## Cs$_2$YbBr$_3$Cl in No. 71
HSE06 results
energy of mixing from Cs2YbCl4 and Cs2YbBr4 in the I4/mmm structure: -10.63 meV/atom